tetragonal Ruddlesden-Popper Sr3Hf2O7 by DFT-PBEsol -> hole conductivity effective mass (directional harmonic mean) 1.361 m₀
orthorhombic ZnGaAlO4 (Imma), +2.4% biaxial strain in the (001) plane by DFT-PBEsol (remark: doubtful) -> hole conductivity effective mass (directional harmonic mean) 1.709 m₀
monoclinic Ba2LaNbS6 (C2/m), -0.8% biaxial strain in the (001) plane by DFT-PBE -> hole conductivity effective mass (directional harmonic mean) 1.541 m₀, energy difference ΔE with respect to the unstrained lattice 0.770 meV/atom, mean in-plane normal stress in the tension-positive convention -0.515 GPa
rhombohedral InPO3 (R3m) by rev-vdW-DF2 -> hole conductivity effective mass (directional harmonic mean) 0.821 m₀, modulus of rigidity (Hill average) 29.01 GPa, Young's modulus E in the Hill approximation 78.30 GPa, C11 146.0 GPa, C12 41.87 GPa
cubic Ag2LiScCl6 (Fm-3m), at 4.5 GPa by DFT-r2SCAN -> hole conductivity effective mass (directional harmonic mean) 1.192 m₀
orthorhombic PbCd2SeTe2 (Imm2) by mBJ (remark: doubtful) -> hole conductivity effective mass (directional harmonic mean) 0.863 m₀
orthorhombic CrMoO6 (Amm2), at 6 GPa by DFT-PBE (remark: doubtful) -> hole conductivity effective mass (directional harmonic mean) 1.476 m₀
cubic perovskite RbPbI3 by DFT-PBE -> hole conductivity effective mass (directional harmonic mean) 0.121 m₀
monoclinic Cs2ClBr (C2/m), +1.6% biaxial strain in the (001) plane by DFT-PBE (remark: doubtful) -> hole conductivity effective mass (directional harmonic mean) 2.598 m₀
HfSn3Se6S2, isolated sheet, -1.5% biaxial strain in its plane by DFT-PBE (remark: doubtful: the gap is so narrow that the bands may be inverted) -> hole conductivity effective mass (directional harmonic mean) 0.391 m₀
orthorhombic Sr2Bi2O4BrCl (Amm2), -2.25% biaxial strain in the (001) plane, other dimensions held by DFT-PBE -> hole conductivity effective mass (directional harmonic mean) 2.485 m₀, energy difference ΔE with respect to the unstrained lattice 9.993 meV/atom, mean in-plane normal stress in the tension-positive convention -3.250 GPa
cubic Pb2TiSnO6 (Fm-3m) by LDA (VWN) -> hole conductivity effective mass (directional harmonic mean) 0.527 m₀